Calculations on Na4Sc3VSe8 (space group R-3m) with r²SCAN yield an electron effective mass of 3.60 electron masses.
Calculations on AgO₄PtSc (space group Imma) with r²SCAN yield an electron effective mass of 0.87 electron masses.
With r²SCAN, we obtain for RbLi6OsO6 (space group R-3m) an electron effective mass of 45.00 electron masses.
Calculations on MoSTe (space group P6₃mc) with r2SCAN+rVV10 yield an electron effective mass of 0.62 electron masses.
With r²SCAN, we obtain for Al₂Cs₃F₉ (space group P6₃/mmc) an electron effective mass of 0.49 electron masses.
Calculations on F₁₁Ni₆O (space group Amm2) with r2SCAN+U yield an electron effective mass of 6.70 electron masses.
Calculations on chalcopyrite Ga₀.₅Al₀.₅As (space group I4̄2d) with r²SCAN yield an electron effective mass of 0.34 electron masses.
With r²SCAN, we obtain for AlMg₃Mo₅NaO₂₀ (space group P1̄) an electron effective mass of 29.00 electron masses.
Calculations on V3O4F2 (space group Pc) with r2SCAN+U yield an electron effective mass of 2.60 electron masses.
With r2SCAN+rVV10, we obtain for KGe2Se4 (space group Cm) an electron effective mass of 0.56 electron masses.
Calculations on CoLaS₃ (space group Pnma) with r²SCAN yield an electron effective mass of 1.30 electron masses.
Calculations on Br₄Cl₂K₂W (space group C2/m) with r2SCAN+U+rVV10 yield an electron effective mass of 5.10 electron masses.